First-principles data

Compound; Symmetry; Functional; Remark; Result
BiBeHBO4(OH); P1; DFT-HSE06; -; computed band-gap energy 5.43 eV
sodium trifluoroberyllate; P212121, no. 19; DFT-HSE06; -; computed minimum vertical gap between the valence and conduction bands 9.69 eV
Ca2HgN2; I4/mmm; r2SCAN+rVV10; -; formation energy from the elements -0.73 eV atom⁻¹
ThCoBN; P4/nmm, no. 129; DFT-r2SCAN; -; "density 10.60 g/cm3; energy relative to the most stable decomposition products -21 meV per atom; atomization energy per atom 6.48 eV atom⁻¹; D(EF) 0.36 per eV per atom"
Y2O2Se; I4/mmm; DFT-r2SCAN; without LO-TO splitting; highest Γ-point phonon frequency 553 cm⁻¹
monoclinic Cu2SiS3; -; DFT-r2SCAN; -; ε_elec from r2SCAN 7.92
CaCu4Zn; P-6m2, no. 187; DFT-r2SCAN; -; mean atomic volume 15.2 Å3/atom
Sr2Cu2Ga; P-3m1, no. 164; DFT-r2SCAN; -; formation energy from the elements -0.23 eV atom⁻¹